## SrWO3 in Imma
PET-OMat-S (machine-learned potential) results
maximum phonon frequency at Γ (simulation cell): 675.1 1/cm

## SrZrSbAsO8 in Cm
PBE0-1/3 results
maximum phonon frequency at Γ (simulation cell): 950.8 1/cm

## Pb2Ge5Se5Te2 in Imm2
PET-MAD-S 1.6 (machine-learned potential) results
maximum phonon frequency at Γ (simulation cell): 202.2 1/cm

## Pb6STe4Se in Cm
MACE-MPA-0 (machine-learned potential) results
maximum phonon frequency at Γ (simulation cell): 182.4 1/cm
mixing energy relative to Pb6STe5 and Pb6SSe5 in the C2/m structure: 2.222 meV/atom

## Ca2Mg2CuSe5 in Imm2
PET-MAD-S 1.6 (machine-learned potential) results
maximum phonon frequency at Γ (simulation cell): 267.8 1/cm

## RbTl4AgO2S in P4/mmm
MACE-MPA-0 (machine-learned potential) results
maximum phonon frequency at Γ (simulation cell): 487.1 1/cm

## HfTa3Mn2Au18 in I4mm
PET-OMat-S (machine-learned potential) results
maximum phonon frequency at Γ (simulation cell): 133.5 1/cm
mixing energy relative to Hf2MnAu9 and Ta2MnAu9 in the P4/mmm structure: -1.270 meV/atom

## BaSrSnBiO6 in F-43m
MACE-MPA-0 (machine-learned potential) results
maximum phonon frequency at Γ (simulation cell): 667.4 1/cm

## InAlSeS in Cm
SevenNet-0 (machine-learned potential) results
maximum phonon frequency at Γ (simulation cell): 444.9 1/cm

## Na4La2TcReN8 in C2
PET-OMat-S (machine-learned potential) results
maximum phonon frequency at Γ (simulation cell): 921.2 1/cm

## NaLiC2N2 in Pmc2_1
PET-OMat-S+D3(BJ) (machine-learned potential) results
remark: doubtful: it relaxed to a cell whose proportions differ from the given one's by over 8%
maximum phonon frequency at Γ (simulation cell): 2147 1/cm
mixing energy relative to LiCN and NaCN in the Pnma structure: 7.291 meV/atom

## MgCd3Ge2 in Pn-3m
PET-OMat-S (machine-learned potential) results
maximum phonon frequency at Γ (simulation cell): 188.0 1/cm
mixing energy relative to Mg2Ge and Cd2Ge in the Fm-3m structure: 5.487 meV/atom

## ScIn3Bi2O4 in Amm2
MACE-MPA-0 (machine-learned potential) results
maximum phonon frequency at Γ (simulation cell): 615.7 1/cm

## Ba3SiS5 in P-43m
PBEsol+D4 results
maximum phonon frequency at Γ (simulation cell): 512.3 1/cm
ν (Hill average): 0.345
longitudinal wave velocity of the polycrystalline aggregate: 4.253 km/s
shear sound speed (polycrystalline): 2.069 km/s
Debye temperature derived from elastic moduli: 223.3 K

## Ni2In3Sn in Pn-3m
LDA results
maximum phonon frequency at Γ (simulation cell): 208.7 1/cm

## Pd3AgCu3AuIn4 in P3m1
SevenNet-0 (machine-learned potential) results
maximum phonon frequency at Γ (simulation cell): 167.7 1/cm

## Y2Co2IrRh in C2/m
r2SCAN results
remark: not the ground state; doubtful
maximum phonon frequency at Γ (simulation cell): 264.5 1/cm
mixing energy relative to Y2Ir3Rh and Y2Co3Rh in the R-3m structure: -40.85 meV/atom

## Ba2TiRuO6 in Fm-3m
PBEsol results
maximum phonon frequency at Γ (simulation cell): 730.7 1/cm
ν (Hill average): 0.260
longitudinal wave velocity of the polycrystalline aggregate: 6.870 km/s
shear sound speed (polycrystalline): 3.910 km/s
Debye temperature derived from elastic moduli: 557.6 K

## BaPb7Si4O16 in Pm
MACE-MPA-0 (machine-learned potential) results
maximum phonon frequency at Γ (simulation cell): 879.5 1/cm

## Ba2CaZn11 in Immm
r2SCAN results
maximum phonon frequency at Γ (simulation cell): 212.4 1/cm
ν (Hill average): 0.297
longitudinal wave velocity of the polycrystalline aggregate: 3.549 km/s
shear sound speed (polycrystalline): 1.906 km/s
Debye temperature derived from elastic moduli: 226.6 K

## Cs3RbPd2H4 in Amm2
N12 results
maximum phonon frequency at Γ (simulation cell): 1664 1/cm
mixing energy relative to Cs2PdH2 and Rb2PdH2 in the I4/mmm structure: 4.123 meV/atom

## Cs3GaAs2 in C2/c
PET-OMat-S (machine-learned potential) results
maximum phonon frequency at Γ (simulation cell): 353.9 1/cm

## Sr2PbZr3F18 in Immm
SevenNet-0+D3(BJ) (machine-learned potential) results
maximum phonon frequency at Γ (simulation cell): 612.7 1/cm
mixing energy relative to SrZrF6 and PbZrF6 in the Fm-3m structure: 0.565 meV/atom

## CdHg2C3N6 in C2/m
PBEsol results
maximum phonon frequency at Γ (simulation cell): 1990 1/cm

## BaSrCa2Zn2N4 in Amm2
SevenNet-0 (machine-learned potential) results
maximum phonon frequency at Γ (simulation cell): 637.1 1/cm
mixing energy relative to SrCaZnN2 and BaCaZnN2 in the I4mm structure: 11.09 meV/atom

## Ta2NbSe12I in P-421c
PET-OMat-S (machine-learned potential) results
maximum phonon frequency at Γ (simulation cell): 303.3 1/cm

## Cs2AgAuBr3Cl3 in Fmm2
MACE-MPA-0 (machine-learned potential) results
maximum phonon frequency at Γ (simulation cell): 312.4 1/cm
mixing energy relative to Cs2AgAuCl6 and Cs2AgAuBr6 in the I4/mmm structure: 4.63 meV/atom

## CaGa2B2O7 in R-3c
MACE-MPA-0 (machine-learned potential) results
maximum phonon frequency at Γ (simulation cell): 1220 1/cm

## Hf2ZrCu5 in I4/mmm
MACE-MPA-0 (machine-learned potential) results
maximum phonon frequency at Γ (simulation cell): 173.8 1/cm
mixing energy relative to Zr3Cu5 and Hf3Cu5 in the P4/mmm structure: -0.990 meV/atom

## CaCo2N2 in I4/mcm
PET-OMat-S (machine-learned potential) results
maximum phonon frequency at Γ (simulation cell): 948.5 1/cm

## YMn3Ga4O12 in Im-3
PBEsol results
remark: not the ground state
maximum phonon frequency at Γ (simulation cell): 644.8 1/cm
maximum spin magnetic moment on a single atom: 3.324 μ_B
ν (Hill average): 0.298
longitudinal wave velocity of the polycrystalline aggregate: 7.530 km/s
shear sound speed (polycrystalline): 4.036 km/s
Debye temperature derived from elastic moduli: 624.7 K

## FeRu3P4 in C2
PET-OMat-S (machine-learned potential) results
maximum phonon frequency at Γ (simulation cell): 425.0 1/cm